DFT results

Within HSE06 hybrid DFT, a Cr_Mo center in molybdenum mononitride (P3m1) (1 in 18) is found to have a density of states within about 0.4 eV of the Fermi level of 0.425 states/eV per atom, a spin polarisation near the Fermi level of -0.81 %, a net spin moment of the cell of 3.455 μB and a largest spin moment on one atom of 3.120 μB.

Within BEEF-vdW, Cs3RbF8 (Immm) is found to have a density of states within about 0.4 eV of the Fermi level of 0.664 states/eV per atom.

Ca2Zn7In (C222) was studied in DFT (PBEsol), where its density of states within about 0.4 eV of the Fermi level equals 0.435 states/eV per atom.

Within rev-vdW-DF2, WMo₂ReS₈ (Cm) is found to have a density of states within about 0.4 eV of the Fermi level of 0.470 states/eV per atom.

Within r2SCAN meta-GGA, a Hf_Zr center in ZrNb₃Fe₈ (R3m) (1 in 4) is found to have a density of states within about 0.4 eV of the Fermi level of 0.842 states/eV per atom, a spin polarisation near the Fermi level of 24.48 %, a net spin moment of the cell of 66.94 μB and a largest spin moment on one atom of 2.560 μB.

Within HSE06+D3(BJ), an As_S center (site 6 of 6) in TaSn₄S₆Se₄ (P3m1) (1 in 18) is found to have a density of states within about 0.4 eV of the Fermi level of 0.215 states/eV per atom.

Within DFT (PBEsol), a Rh_Zn× center in CaRhZn (C2/m) (36-atom cell) (remark: doubtful: it relaxed to a cell whose proportions differ from the given one's by over 8%) is found to have a density of states within about 0.4 eV of the Fermi level of 0.587 states/eV per atom.

A N_C center (site 6 of 6) in Ta₂NbSi₃C₆ (P3m1) (1 in 24) was studied in r2SCAN meta-GGA, where its density of states within about 0.4 eV of the Fermi level equals 0.149 states/eV per atom.

Within mBEEF, a Te_S× center (site 2 of 4) in ordered In₁.₅Ga₀.₅S₂Te (Cm) (30-atom cell) is found to have a density of states within about 0.4 eV of the Fermi level of 0.053 states/eV per atom.

Ni₂AuSn (I4/mmm) was studied in SG4, where its density of states within about 0.4 eV of the Fermi level equals 0.567 states/eV per atom.

Within r2SCAN meta-GGA, Ba2PtPd3Ga4 (C222) is found to have a density of states within about 0.4 eV of the Fermi level of 0.502 states/eV per atom.

Within HSE06 hybrid DFT, MgZn₅Sc₃As₆ (R3) is found to have a density of states within about 0.4 eV of the Fermi level of 0.358 states/eV per atom.